Calculated properties

Electrons in LaPdBi (F-43m) was studied in HSE06 + SOC, where its Seebeck coefficient at 900 K (doping 1e+18 per cm³) equals -14 μV/K, its Seebeck coefficient at 900 K (doping 1e+19 per cm³) equals -65 μV/K, its Seebeck coefficient at 900 K (doping 1e+20 per cm³) equals -255 μV/K and its Seebeck coefficient at 900 K (doping 1e+21 per cm³) equals -121 μV/K.
Within r²SCAN + SOC, holes in AlPSe₂S₂ (No. 16) is found to have a Seebeck coefficient at 900 K (doping 1e+18 per cm³) of 689 μV/K, a Seebeck coefficient at 900 K (doping 1e+19 per cm³) of 491 μV/K, a Seebeck coefficient at 900 K (doping 1e+20 per cm³) of 294 μV/K and a Seebeck coefficient at 900 K (doping 1e+21 per cm³) of 104 μV/K.
Within r²SCAN + SOC, holes in RhAsSe (No. 198) (remark: The undoped crystal's own electrons and holes change the coefficient by 10 μV/K or more up to 10¹⁸ per cm³ at 900 K, and the second set's often at heavier doping and lower temperature too. Those values hang on the gap, and on giving electrons and holes the same relaxation time. r2SCAN usually makes a gap too narrow. HSE06 gives these bands a gap of 1.47 eV) is found to have a Seebeck coefficient at 900 K (doping 1e+18 per cm³) of 533 μV/K, a Seebeck coefficient at 900 K (doping 1e+19 per cm³) of 534 μV/K, a Seebeck coefficient at 900 K (doping 1e+20 per cm³) of 341 μV/K and a Seebeck coefficient at 900 K (doping 1e+21 per cm³) of 157 μV/K.
Holes in barium pyrovanadate (No. 12) was studied in HSE06 + SOC, where its Seebeck coefficient at 900 K (doping 1e+18 per cm³) equals 830 μV/K, its Seebeck coefficient at 900 K (doping 1e+19 per cm³) equals 632 μV/K, its Seebeck coefficient at 900 K (doping 1e+20 per cm³) equals 434 μV/K and its Seebeck coefficient at 900 K (doping 1e+21 per cm³) equals 239 μV/K.
Holes in Al₂CS (No. 115) was studied in HSE06 + SOC, where its Seebeck coefficient at 900 K (doping 1e+18 per cm³) equals 755 μV/K, its Seebeck coefficient at 900 K (doping 1e+19 per cm³) equals 563 μV/K, its Seebeck coefficient at 900 K (doping 1e+20 per cm³) equals 376 μV/K and its Seebeck coefficient at 900 K (doping 1e+21 per cm³) equals 226 μV/K.
Holes in Cs2TeO3 (P321) was studied in r²SCAN + SOC, where its Seebeck coefficient at 900 K (doping 1e+18 per cm³) equals 802 μV/K, its Seebeck coefficient at 900 K (doping 1e+19 per cm³) equals 603 μV/K, its Seebeck coefficient at 900 K (doping 1e+20 per cm³) equals 404 μV/K and its Seebeck coefficient at 900 K (doping 1e+21 per cm³) equals 203 μV/K.
Within HSE06 + SOC, electrons in Sr5Ta4O15 (P-3m1) is found to have a Seebeck coefficient at 900 K (doping 1e+18 per cm³) of -709 μV/K, a Seebeck coefficient at 900 K (doping 1e+19 per cm³) of -511 μV/K, a Seebeck coefficient at 900 K (doping 1e+20 per cm³) of -318 μV/K and a Seebeck coefficient at 900 K (doping 1e+21 per cm³) of -154 μV/K.
Holes in TeOF₂ (No. 4) was studied in r²SCAN + SOC, where its Seebeck coefficient at 900 K (doping 1e+18 per cm³) equals 784 μV/K, its Seebeck coefficient at 900 K (doping 1e+19 per cm³) equals 586 μV/K, its Seebeck coefficient at 900 K (doping 1e+20 per cm³) equals 388 μV/K and its Seebeck coefficient at 900 K (doping 1e+21 per cm³) equals 193 μV/K.
Electrons in n = 2 Ruddlesden–Popper Ba₃Hf₂S₇ was studied in HSE06 + SOC, where its Seebeck coefficient at 900 K (doping 1e+18 per cm³) equals -548 μV/K, its Seebeck coefficient at 900 K (doping 1e+19 per cm³) equals -350 μV/K and its Seebeck coefficient at 900 K (doping 1e+20 per cm³) equals -163 μV/K.
Within r²SCAN + SOC, electrons in Ag₃TaTe₂Se₂ (No. 35) is found to have a Seebeck coefficient at 900 K (doping 1e+18 per cm³) of -725 μV/K, a Seebeck coefficient at 900 K (doping 1e+19 per cm³) of -530 μV/K, a Seebeck coefficient at 900 K (doping 1e+20 per cm³) of -332 μV/K and a Seebeck coefficient at 900 K (doping 1e+21 per cm³) of -139 μV/K.
Holes in Ba₃CaGe₂O₈ (No. 164) was studied in HSE06 + SOC (remark: The holes are so heavy that they may hop rather than move in bands, which the calculation assumes), where its Seebeck coefficient at 900 K (doping 1e+18 per cm³) equals 910 μV/K, its Seebeck coefficient at 900 K (doping 1e+19 per cm³) equals 711 μV/K, its Seebeck coefficient at 900 K (doping 1e+20 per cm³) equals 513 μV/K and its Seebeck coefficient at 900 K (doping 1e+21 per cm³) equals 318 μV/K.
Within r²SCAN + SOC, holes in germanium disulfide (No. 122) is found to have a Seebeck coefficient at 900 K (doping 1e+18 per cm³) of 825 μV/K, a Seebeck coefficient at 900 K (doping 1e+19 per cm³) of 627 μV/K, a Seebeck coefficient at 900 K (doping 1e+20 per cm³) of 429 μV/K and a Seebeck coefficient at 900 K (doping 1e+21 per cm³) of 232 μV/K.